Computed values

amorphous InGaZnO4 (cooled at 270 K/ps), O atom (neighbours Zn at 1.89 Å (which has 4 O), Zn at 1.90 Å (4 O), In at 2.06 Å (5 O); 2.43 Å from the defect) at interstitial H (charge 0; as H on metal; nearest metals Zn at 1.8 Å, In at 2.1 Å, In at 2.7 Å, Ga at 3.2 Å and In at 3.5 Å)
functional: LAK on r²SCAN geometries
remark: a learned potential made the glass; the structure isn't a minimum in HSE06; this form is never the stable one in HSE06
local s spin magnetization inside the PAW sphere: 0.004 electrons
np↑ − np↓ within the atomic PAW sphere: 0.126 electrons